Computed values

compound, space group, theory, computed E_gap with SO coupling [eV]
LaRu2IrB2, Cmmm, DFT-r2SCAN, 0.00